crystal; space group; system; method; energy relative to the unstrained cell [meV/atom]; mean in-plane stress, positive in tension [GPa]
ordered CsCl0.5Br0.5; P4/mmm, No. 123; (001) in-plane biaxial strain of -3%; MACE-MPA-0 (machine-learned potential); 8.330; -1.193
Si3Ge2C3; Cmm2, No. 35; (001) in-plane biaxial strain of -0.75%; GFN1-xTB (tight binding); 1.123; -1.678